First-principles data

Nb2VCo3 (P63/mmc, hexagonal) by r²SCAN -> μ_0M_s 0.18 T, spin polarization at the Fermi level -19 %
LuTeAt (Pmmn, orthorhombic) by r²SCAN+rVV10 -> electron effective mass 0.63 m_0
NaLiBa2Cl6 (P21/c) by r²SCAN+rVV10 -> V_zz at the Na nucleus 0.52 ×10²¹ V/m², η_Q(Na) 0.65, Na NQCC (absolute value) 1.31 MHz, highest ν_NQR(Na) 0.700 MHz, V_zz at the Li nucleus -0.069 ×10²¹ V/m², η_Q(Li) 0.81
Sc2Ni3Ga (P63/mmc, hexagonal) by r²SCAN -> 400–700 nm absorption cross section per volume of a sphere in water in the small-particle limit 17 μm²/μm³, 700–1350 nm absorption cross section per volume of a sphere in water in the small-particle limit 4.2 μm²/μm³